Relaxed structures from a DFT study of CCHCHCHCO adsorbed on Rh(100)

They can include metastable forms and reference structures, such as a clean host or a free molecule. Learned potentials proposed many of the starting structures, and made any amorphous part.

A slab (C5H3ORh80), relaxed in rev-vdW-DF2 with the first 48 atoms held:
89
Lattice="10.7803 0 0 0 10.7803 0 0 0 25" pbc="T T F"
Rh 0 0 6
Rh 2.695 0 6
Rh 5.39 0 6
Rh 8.085 0 6
Rh 0 2.695 6
Rh 2.695 2.695 6
Rh 5.39 2.695 6
Rh 8.085 2.695 6
Rh 0 5.39 6
Rh 2.695 5.39 6
Rh 5.39 5.39 6
Rh 8.085 5.39 6
Rh 0 8.085 6
Rh 2.695 8.085 6
Rh 5.39 8.085 6
Rh 8.085 8.085 6
Rh 1.347 1.347 7.906
Rh 4.043 1.347 7.906
Rh 6.738 1.347 7.906
Rh 9.433 1.347 7.906
Rh 1.347 4.043 7.906
Rh 4.043 4.043 7.906
Rh 6.738 4.043 7.906
Rh 9.433 4.043 7.906
Rh 1.347 6.738 7.906
Rh 4.043 6.738 7.906
Rh 6.738 6.738 7.906
Rh 9.433 6.738 7.906
Rh 1.347 9.433 7.906
Rh 4.043 9.433 7.906
Rh 6.738 9.433 7.906
Rh 9.433 9.433 7.906
Rh 0 0 9.811
Rh 2.695 0 9.811
Rh 5.39 0 9.811
Rh 8.085 0 9.811
Rh 0 2.695 9.811
Rh 2.695 2.695 9.811
Rh 5.39 2.695 9.811
Rh 8.085 2.695 9.811
Rh 0 5.39 9.811
Rh 2.695 5.39 9.811
Rh 5.39 5.39 9.811
Rh 8.085 5.39 9.811
Rh 0 8.085 9.811
Rh 2.695 8.085 9.811
Rh 5.39 8.085 9.811
Rh 8.085 8.085 9.811
Rh 1.35 1.338 11.742
Rh 4.038 1.335 11.739
Rh 6.724 1.368 11.706
Rh 9.451 1.362 11.704
Rh 1.346 4.036 11.734
Rh 6.739 4.064 11.74
Rh 1.345 6.733 11.722
Rh 4.04 6.732 11.73
Rh 9.435 6.731 11.731
Rh 6.745 6.76 11.743
Rh 1.348 9.431 11.743
Rh 4.033 9.425 11.734
Rh 6.723 9.436 11.711
Rh 9.443 9.421 11.682
Rh 4.063 4.018 11.753
Rh 9.415 4.032 11.762
Rh 8.115 0.049 13.559
Rh 0.013 2.69 13.556
Rh 2.686 2.688 13.557
Rh 5.363 2.7 13.624
Rh 8.117 2.716 13.612
Rh 0.007 5.398 13.553
Rh 2.692 5.391 13.553
Rh 5.385 5.408 13.556
Rh 8.087 5.415 13.557
Rh 2.684 8.077 13.552
Rh 5.375 8.087 13.551
Rh 10.751 8.11 13.608
Rh 2.702 10.773 13.559
Rh 5.436 10.779 13.642
Rh 10.746 10.755 13.629
Rh 8.054 8.085 13.666
C 9.346 9.463 14.559
C 6.884 0.678 15.024
O 6.748 2.023 15.137
C 8.662 8.908 15.7
H 9.151 8.077 16.223
C 6.843 10.648 16.216
C 7.57 9.495 16.443
H 6.196 0.231 17.023
H 7.34 8.969 17.373

A slab (C5H3ORh80), relaxed in rev-vdW-DF2 with the first 48 atoms held:
89
Lattice="10.7803 0 0 0 10.7803 0 0 0 25" pbc="T T F"
Rh 0 0 6
Rh 2.695 0 6
Rh 5.39 0 6
Rh 8.085 0 6
Rh 0 2.695 6
Rh 2.695 2.695 6
Rh 5.39 2.695 6
Rh 8.085 2.695 6
Rh 0 5.39 6
Rh 2.695 5.39 6
Rh 5.39 5.39 6
Rh 8.085 5.39 6
Rh 0 8.085 6
Rh 2.695 8.085 6
Rh 5.39 8.085 6
Rh 8.085 8.085 6
Rh 1.347 1.347 7.906
Rh 4.043 1.347 7.906
Rh 6.738 1.347 7.906
Rh 9.433 1.347 7.906
Rh 1.347 4.043 7.906
Rh 4.043 4.043 7.906
Rh 6.738 4.043 7.906
Rh 9.433 4.043 7.906
Rh 1.347 6.738 7.906
Rh 4.043 6.738 7.906
Rh 6.738 6.738 7.906
Rh 9.433 6.738 7.906
Rh 1.347 9.433 7.906
Rh 4.043 9.433 7.906
Rh 6.738 9.433 7.906
Rh 9.433 9.433 7.906
Rh 0 0 9.811
Rh 2.695 0 9.811
Rh 5.39 0 9.811
Rh 8.085 0 9.811
Rh 0 2.695 9.811
Rh 2.695 2.695 9.811
Rh 5.39 2.695 9.811
Rh 8.085 2.695 9.811
Rh 0 5.39 9.811
Rh 2.695 5.39 9.811
Rh 5.39 5.39 9.811
Rh 8.085 5.39 9.811
Rh 0 8.085 9.811
Rh 2.695 8.085 9.811
Rh 5.39 8.085 9.811
Rh 8.085 8.085 9.811
Rh 6.738 1.349 11.732
Rh 9.429 1.339 11.728
Rh 1.369 4.032 11.708
Rh 4.06 4.043 11.742
Rh 6.757 4.048 11.744
Rh 9.43 4.026 11.707
Rh 6.741 6.726 11.741
Rh 9.419 6.746 11.681
Rh 1.37 6.767 11.693
Rh 1.337 9.444 11.739
Rh 4.038 9.431 11.733
Rh 6.735 9.423 11.724
Rh 9.429 9.43 11.739
Rh 1.324 1.357 11.753
Rh 4.012 1.368 11.755
Rh 4.037 6.719 11.762
Rh 0.088 5.471 13.537
Rh 10.77 0.007 13.563
Rh 2.694 2.669 13.625
Rh 5.397 2.687 13.557
Rh 8.066 2.652 13.557
Rh 2.734 5.422 13.614
Rh 5.415 5.389 13.562
Rh 2.691 8.101 13.555
Rh 5.398 8.09 13.556
Rh 8.109 8.056 13.611
Rh 10.761 8.074 13.635
Rh 2.686 10.771 13.559
Rh 5.389 10.776 13.551
Rh 8.073 10.756 13.551
Rh 10.713 2.712 13.692
Rh 8.096 5.331 13.721
C 9.506 6.68 14.57
C 0.665 4.219 14.949
O 1.957 4.077 15.205
C 8.876 5.926 15.629
C 10.297 3.712 15.655
C 9.072 4.507 15.808
H 8.143 6.405 16.289
H 10.425 2.917 16.403
H 8.335 4.041 16.471

A slab (C5H3ORh80), relaxed in rev-vdW-DF2 with the first 48 atoms held:
89
Lattice="10.7803 0 0 0 10.7803 0 0 0 25" pbc="T T F"
Rh 0 0 6
Rh 2.695 0 6
Rh 5.39 0 6
Rh 8.085 0 6
Rh 0 2.695 6
Rh 2.695 2.695 6
Rh 5.39 2.695 6
Rh 8.085 2.695 6
Rh 0 5.39 6
Rh 2.695 5.39 6
Rh 5.39 5.39 6
Rh 8.085 5.39 6
Rh 0 8.085 6
Rh 2.695 8.085 6
Rh 5.39 8.085 6
Rh 8.085 8.085 6
Rh 1.347 1.347 7.906
Rh 4.043 1.347 7.906
Rh 6.738 1.347 7.906
Rh 9.433 1.347 7.906
Rh 1.347 4.043 7.906
Rh 4.043 4.043 7.906
Rh 6.738 4.043 7.906
Rh 9.433 4.043 7.906
Rh 1.347 6.738 7.906
Rh 4.043 6.738 7.906
Rh 6.738 6.738 7.906
Rh 9.433 6.738 7.906
Rh 1.347 9.433 7.906
Rh 4.043 9.433 7.906
Rh 6.738 9.433 7.906
Rh 9.433 9.433 7.906
Rh 0 0 9.811
Rh 2.695 0 9.811
Rh 5.39 0 9.811
Rh 8.085 0 9.811
Rh 0 2.695 9.811
Rh 2.695 2.695 9.811
Rh 5.39 2.695 9.811
Rh 8.085 2.695 9.811
Rh 0 5.39 9.811
Rh 2.695 5.39 9.811
Rh 5.39 5.39 9.811
Rh 8.085 5.39 9.811
Rh 0 8.085 9.811
Rh 2.695 8.085 9.811
Rh 5.39 8.085 9.811
Rh 8.085 8.085 9.811
Rh 4.054 1.344 11.726
Rh 6.73 1.333 11.709
Rh 1.368 1.353 11.694
Rh 9.431 1.368 11.702
Rh 1.348 4.048 11.733
Rh 4.044 4.045 11.723
Rh 6.732 4.047 11.722
Rh 9.433 4.062 11.738
Rh 4.041 6.738 11.735
Rh 1.354 9.427 11.734
Rh 4.042 9.426 11.735
Rh 6.732 9.412 11.725
Rh 9.439 9.442 11.699
Rh 1.313 6.727 11.78
Rh 6.765 6.713 11.769
Rh 9.431 6.749 11.764
Rh 2.701 0.006 13.544
Rh 5.39 -0.001 13.546
Rh 2.725 2.693 13.542
Rh 5.4 2.689 13.547
Rh 0.028 0.059 13.61
Rh 8.07 0.051 13.59
Rh 0.1 2.684 13.608
Rh 8.048 2.693 13.587
Rh 0.015 5.403 13.635
Rh 2.704 5.387 13.559
Rh 5.383 5.383 13.558
Rh 8.067 5.394 13.646
Rh 2.69 8.085 13.559
Rh 5.391 8.081 13.557
Rh 8.095 8.145 13.652
Rh 10.751 8.166 13.663
C 9.39 9.475 14.597
C 9.351 3.181 14.993
O 9.382 4.493 15.23
C 9.096 10.599 15.465
C 10.249 0.772 15.596
C 10.235 2.239 15.658
H 0.302 0.358 16.182
H 8.275 10.598 16.2
H 0.176 2.686 16.355

A slab (C5H3ORh80), relaxed in rev-vdW-DF2 with the first 48 atoms held:
89
Lattice="10.7803 0 0 0 10.7803 0 0 0 25" pbc="T T F"
Rh 0 0 6
Rh 2.695 0 6
Rh 5.39 0 6
Rh 8.085 0 6
Rh 0 2.695 6
Rh 2.695 2.695 6
Rh 5.39 2.695 6
Rh 8.085 2.695 6
Rh 0 5.39 6
Rh 2.695 5.39 6
Rh 5.39 5.39 6
Rh 8.085 5.39 6
Rh 0 8.085 6
Rh 2.695 8.085 6
Rh 5.39 8.085 6
Rh 8.085 8.085 6
Rh 1.347 1.347 7.906
Rh 4.043 1.347 7.906
Rh 6.738 1.347 7.906
Rh 9.433 1.347 7.906
Rh 1.347 4.043 7.906
Rh 4.043 4.043 7.906
Rh 6.738 4.043 7.906
Rh 9.433 4.043 7.906
Rh 1.347 6.738 7.906
Rh 4.043 6.738 7.906
Rh 6.738 6.738 7.906
Rh 9.433 6.738 7.906
Rh 1.347 9.433 7.906
Rh 4.043 9.433 7.906
Rh 6.738 9.433 7.906
Rh 9.433 9.433 7.906
Rh 0 0 9.811
Rh 2.695 0 9.811
Rh 5.39 0 9.811
Rh 8.085 0 9.811
Rh 0 2.695 9.811
Rh 2.695 2.695 9.811
Rh 5.39 2.695 9.811
Rh 8.085 2.695 9.811
Rh 0 5.39 9.811
Rh 2.695 5.39 9.811
Rh 5.39 5.39 9.811
Rh 8.085 5.39 9.811
Rh 0 8.085 9.811
Rh 2.695 8.085 9.811
Rh 5.39 8.085 9.811
Rh 8.085 8.085 9.811
Rh 4.045 1.33 11.728
Rh 6.737 1.317 11.72
Rh 9.435 1.347 11.714
Rh 1.349 1.363 11.719
Rh 4.069 4.042 11.75
Rh 6.741 4.031 11.725
Rh 1.378 4.06 11.741
Rh 9.436 4.054 11.734
Rh 4.059 6.733 11.73
Rh 9.445 6.742 11.729
Rh 1.357 6.752 11.725
Rh 4.047 9.419 11.729
Rh 6.716 9.398 11.741
Rh 9.405 9.422 11.733
Rh 1.322 9.461 11.685
Rh 6.734 6.719 11.757
Rh 2.676 0.019 13.537
Rh 8.082 0.008 13.544
Rh 10.777 0.011 13.545
Rh 5.408 2.593 13.543
Rh 0.01 2.699 13.547
Rh 8.098 2.669 13.54
Rh 0.034 5.392 13.54
Rh 0.001 8.109 13.534
Rh 2.7 2.696 13.55
Rh 8.177 5.33 13.591
Rh 2.623 8.191 13.598
Rh 8.098 8.159 13.602
Rh 5.385 10.721 13.564
Rh 2.743 5.413 13.657
Rh 5.481 5.152 13.787
Rh 5.335 7.939 13.879
C 3.713 7.176 14.759
C 6.355 6.655 15.098
O 7.683 6.81 15.135
C 3.424 6.084 15.618
C 5.863 5.56 15.895
C 4.505 5.205 15.991
H 2.504 6.074 16.215
H 6.612 4.939 16.396
H 4.255 4.292 16.538

A slab (C5H3ORh80), relaxed in rev-vdW-DF2 with the first 48 atoms held:
89
Lattice="10.7803 0 0 0 10.7803 0 0 0 25" pbc="T T F"
Rh 0 0 6
Rh 2.695 0 6
Rh 5.39 0 6
Rh 8.085 0 6
Rh 0 2.695 6
Rh 2.695 2.695 6
Rh 5.39 2.695 6
Rh 8.085 2.695 6
Rh 0 5.39 6
Rh 2.695 5.39 6
Rh 5.39 5.39 6
Rh 8.085 5.39 6
Rh 0 8.085 6
Rh 2.695 8.085 6
Rh 5.39 8.085 6
Rh 8.085 8.085 6
Rh 1.347 1.347 7.906
Rh 4.043 1.347 7.906
Rh 6.738 1.347 7.906
Rh 9.433 1.347 7.906
Rh 1.347 4.043 7.906
Rh 4.043 4.043 7.906
Rh 6.738 4.043 7.906
Rh 9.433 4.043 7.906
Rh 1.347 6.738 7.906
Rh 4.043 6.738 7.906
Rh 6.738 6.738 7.906
Rh 9.433 6.738 7.906
Rh 1.347 9.433 7.906
Rh 4.043 9.433 7.906
Rh 6.738 9.433 7.906
Rh 9.433 9.433 7.906
Rh 0 0 9.811
Rh 2.695 0 9.811
Rh 5.39 0 9.811
Rh 8.085 0 9.811
Rh 0 2.695 9.811
Rh 2.695 2.695 9.811
Rh 5.39 2.695 9.811
Rh 8.085 2.695 9.811
Rh 0 5.39 9.811
Rh 2.695 5.39 9.811
Rh 5.39 5.39 9.811
Rh 8.085 5.39 9.811
Rh 0 8.085 9.811
Rh 2.695 8.085 9.811
Rh 5.39 8.085 9.811
Rh 8.085 8.085 9.811
Rh 1.347 1.337 11.708
Rh 4.046 1.346 11.725
Rh 9.428 1.344 11.733
Rh 1.347 4.043 11.726
Rh 4.031 4.034 11.733
Rh 6.728 4.042 11.738
Rh 9.418 4.039 11.707
Rh 1.346 6.734 11.731
Rh 4.035 6.741 11.733
Rh 6.743 6.744 11.729
Rh 9.431 6.733 11.738
Rh 1.344 9.426 11.727
Rh 4.043 9.431 11.724
Rh 6.742 9.439 11.736
Rh 9.43 9.428 11.737
Rh 6.758 1.368 11.755
Rh 0.008 0 13.545
Rh 2.692 0.001 13.548
Rh 2.678 2.68 13.541
Rh 5.352 2.674 13.55
Rh 5.389 8.098 13.549
Rh 0.008 2.697 13.583
Rh 2.676 5.393 13.554
Rh 5.365 5.394 13.6
Rh 10.777 5.382 13.631
Rh 0.004 8.08 13.553
Rh 2.693 8.087 13.552
Rh 8.084 8.083 13.552
Rh 5.386 10.778 13.552
Rh 8.089 10.769 13.562
Rh 8.091 5.384 13.684
Rh 8.022 2.652 13.794
C 9.523 4.067 14.551
C 7.056 4.903 15.514
C 5.571 5.046 15.514
C 8.944 3.32 15.641
C 7.542 3.53 15.791
H 7.522 5.696 16.128
H 9.508 2.609 16.252
H 6.944 2.871 16.431
O 4.754 5.016 16.397
